Computed values

Calculations on CH3CH2I* → C2H5* + I* on Rh(111) precovered with 1.3 hfac nm⁻² (1.57 nm² cell, hfac: hexafluoroacetylacetonate) with RPBE//rev-vdW-DF2 (remark: further bonds break past the saddle) yield an activation barrier from the adsorbed reactant of 0.29 eV and a reverse activation barrier from the separately adsorbed products of 1.27 eV. With optB88-vdW//rev-vdW-DF2, we obtain for the decomposition of SiHCl3* to SiHCl2* + Cl* on the Co/Si termination of CoSi(100) in the presence of preadsorbed cobalt (20.5 atoms/nm²) (slab area 1.17 × 10⁻¹⁴ cm² per cell) (remark: the same calculation in rev-vdW-DF2 missed its lab check on clean surfaces' barriers; it may split as it lands; further bonds break past the saddle) an activation barrier from the adsorbed reactant of 0.24 eV. With optB88-vdW//rev-vdW-DF2, we obtain for the reaction Al(N(CH3)2)2(iPr-amd)* → Al(N(CH3)2)2* + iPr-amd* on Al/Cu-terminated η2-CuAl(001) (axes b < c < a) (iPr-amd: N,N'-diisopropylacetamidinate) (remark: the same calculation in rev-vdW-DF2 missed its lab check; DFT didn't follow the whole path) an activation barrier from the adsorbed reactant of 1.23 eV and an energy of the transition state relative to the gas-phase reactant of -1.52 eV. Calculations on the surface reaction MoF5_ad → MoF4_ad + F_ad on Si-terminated MoSi2(112) (tetragonal phase) in the presence of 5.6 coadsorbed I per nm² (slab area 1.24 × 10⁻¹⁴ cm² per cell) with rev-vdW-DF2 (remark: this method missed its lab check on clean surfaces' barriers; the surface itself rearranges; the layer rearranges into a higher form than its reference, and a lower one may exist; the search may have missed a lower arrangement of the layer; further bonds break past the saddle) yield an activation barrier from the adsorbed reactant of 0.51 eV and an energy of the transition state relative to the gas-phase reactant of -0.47 eV. Calculations on the reaction H2* → 2 H* on Cl-precovered (9.2 nm⁻²), Si-terminated TaSi2(10-12) (slab area 1.53 × 10⁻¹⁴ cm² per cell) with optB88-vdW//rev-vdW-DF2 (remark: the same calculation in rev-vdW-DF2 missed its lab check on clean surfaces' barriers; the surface itself rearranges; the layer rearranges into a lower form than its reference; the layer has a lower arrangement that the search missed; counts from the reactant's rearranged layer; the top may be too high, as its layer is in a higher form than the reactant's; may include a further rebuilding of the surface; the layer is metastable; getting through the layer probably has a higher barrier) yield an activation barrier from the adsorbed reactant of 0.57 eV. With optB88-vdW//rev-vdW-DF2, we obtain for ring opening of adsorbed cyclo[CCCH2CH2CH(O)CCHCH] to CHCHCCH(O)CH2CH2CC* on Ir(100) (remark: the same calculation in rev-vdW-DF2 missed its lab check) an activation barrier from the adsorbed reactant of 0.74 eV. With RPBE//rev-vdW-DF2, we obtain for the reaction Cu(dmap)* → Cu(CH3N(CH3)CH2C(CH3)O)* + H* on Al/Cu-terminated θ-CuAl2(101) (dmap: 1-dimethylamino-2-propoxide) (remark: the barrier may be too low, as DFT didn't follow the whole path) an activation barrier from the adsorbed reactant of 1.73 eV. With optB88-vdW//rev-vdW-DF2, we obtain for the bond-breaking step that turns adsorbed RuH2 into adsorbed RuH plus hydrogen adatom on Al/Ru-terminated RuAl(110) (remark: the same calculation in rev-vdW-DF2 missed its lab check) an activation barrier from the adsorbed reactant of 0.26 eV.